Calculated properties

| Compound | Symmetry | System | Functional | Frequency below which phonons contribute 50% of κ_L [1/cm] | Frequency below which phonons contribute 90% of κ_L [1/cm] |
|---|---|---|---|---|---|
| ordered CdTe0.25S0.75 | R3m | at 300 K | r2SCAN+rVV10 | 36 | 91 |